Calculated properties

We ran B3LYP-D4/C-PCM with no outer waters on [Ce(C$_2$H$_3$O$_2$)$_2$(OH)(H$_2$O)$_3$] in water (distorted dodecahedral, doublet, ligand bound by 4 carboxyl O; ligand, in any protonation state: acetate) and found that its smallest bond length r(Ce–O) to a ligand carboxyl group is 2.550 angstrom, its greatest interatomic distance between cerium and a carboxyl oxygen bonded to it is 2.634 angstrom, its Ce–O(hydroxide) bond distance is 2.265 angstrom, its distance from Ce to the nearest coordinated water oxygen is 2.618 angstrom and its maximum Ce–O(water) bond length is 2.635 angstrom.